Computed values

crystal & method & r‡(N–N), breaking bond [Å] & abs(ν_imag) at the TS, rigid slab [cm^-1] & transition-state net Bader charge of the adsorbate [e] & ZPVE correction to the forward barrier height [eV] \\
\hline
bond scission step NH2N* → NH2* + N* on the Mo/N-terminated (001) facet of β-Mo2N & rev-vdW-DF2 & 1.79 & 482 & -1.08 & -0.08 \\